DFT (r2SCAN) run on KAgCeBr6 (#163) finished: r2SCAN gap without the coupling = 0.71 eV
r2SCAN shifted to the HSE06 gap run on Nd3TaO7 (#63) finished: refractive index at 589 nm (along a) = 2.08, refractive index at 589 nm (along b) = 2.08, refractive index at 589 nm (along c) = 2.04